Formula & Symmetry & Method & Result \\
\hline
InBi$_2$NaO$_6$ & R3 & DFT-r2SCAN & shear elastic modulus 50.2 GPa; Young's modulus E 130 GPa \\
SnZnCs$_2$Se$_4$ & I$\bar{4}$2m & DFT-r2SCAN & mean atomic volume 32.7 Å³ per atom \\